1. AcSbTe2 (Amm2, No. 38): rev-vdW-DF2 magnetic moment 0.00 μB/atom
2. Cr2Ti (Fd-3m, No. 227): r2SCAN meta-GGA magnetic moment 0.00 μB/atom
3. BCeNNi (P4/nmm, No. 129): r2SCAN meta-GGA (remark: the magnetic order is undecided) magnetic moment 0.00 μB/atom
4. Al5N24Zr19 (P3m1, No. 156): r2SCAN meta-GGA magnetic moment 0.00 μB/atom
5. Bi5Sr3Zr (P6_3/mcm, No. 193): r2SCAN+rVV10 magnetic moment 0.00 μB/atom
6. CrPTi (P-62m, No. 189): r2SCAN meta-GGA magnetic moment 0.09 μB/atom
7. Ga4Zn (P4/mmm, No. 123): r2SCAN+rVV10 magnetic moment 0.00 μB/atom
8. SiS4 (I-42d): r2SCAN meta-GGA magnetic moment 0.00 μB/atom
9. NpRh3 (Pm-3m, No. 221): r2SCAN meta-GGA magnetic moment 0.00 μB/atom
10. L12 GePt3: r2SCAN meta-GGA magnetic moment 0.00 μB/atom
11. cuprous cyanide (R3m, No. 160): r2SCAN+D4 magnetic moment 0.00 μB/atom
12. Ti3Se4S2 (P-3m1): GGA-PBEsol magnetic moment 0.00 μB/atom
13. 1T-PtSe2 (P-3m1): HSE06+D3 magnetic moment 0.00 μB/atom
14. InLiO6Si2 (C2/c, No. 15): r2SCAN+rVV10 magnetic moment 0.00 μB/atom
15. F2KN3P2 (P-31m, No. 162): r2SCAN meta-GGA magnetic moment 0.00 μB/atom
16. AcSiTc (P4/nmm, No. 129): r2SCAN meta-GGA magnetic moment 0.00 μB/atom